Calculated properties

α-cristobalite SiO2(101) with 4.9 Si-H per nm², reaction HfCl4 → HfCl3* + Cl* (opening one of the surface's Si-O bonds), 1.63 nm² cell, gas at 10 Pa / transition-state theory on HSE06-D3(BJ)//r2SCAN+rVV10 (remark: r2SCAN+rVV10 missed its lab check on sticking probabilities; the product can fall back, so it assumes a further step that takes 1 s; with estimated vibrations) / log₁₀ of the net reaction rate per surface site (s⁻¹) at 150 °C, side reactions ignored -19.7 / log₁₀ of the net reaction rate per surface site (s⁻¹) at 250 °C, side reactions ignored -18.5 / log₁₀ of the net reaction rate per surface site (s⁻¹) at 350 °C, side reactions ignored -17.8 / log₁₀ of the net reaction rate per surface site (s⁻¹) at 450 °C, side reactions ignored -17.2